{"formula": "AlH(Me-amd) adsorbed on the Cu(111) surface", "case": "Me-amd: N,N'-dimethylacetamidinate", "xc": "rev-vdW-DF2", "shortest bond from adsorbate Al to surface Cu [Å]": 2.44, "shortest bond from adsorbate H to surface Cu [Å]": 1.66, "Al-N bond length within the adsorbate [Å]": 1.92, "longest C-N bond length within the adsorbate [Å]": 1.45, "Al-C bond length within the adsorbate [Å]": 2.33, "C-C bond length within the adsorbate [Å]": 1.49}